Simulation summary

amorphous InGaZnO4, Zn atom (bonded to 5 O; 3.46 Å from the defect) at an O vacancy (charge +2; the missing O was bonded to 1 In and 2 Zn; nearest metals In at 2.2 Å, Zn at 2.4 Å, Zn at 2.5 Å, Ga at 2.7 Å and Ga at 2.8 Å) by LAK on r²SCAN geometries (remark: such values missed their lab check; a learned potential made the glass) → nuclear quadrupole coupling constant C_Q of ⁶⁷Zn 25.4 MHz